Crystal & System & Theory & Remark & Harmonic wavenumber [cm-1] \\
\hline
pristine Mo(110) & band of the C-O stretch of O bonded to C and three Mo (one mode per cell) at the reacting site after the step W(CO)6 → W(CO)5* + CO*, 1.1 nm² cell & PBEsol & such values missed their lab check in r2SCAN+rVV10; the product may have lower forms & 1047 \\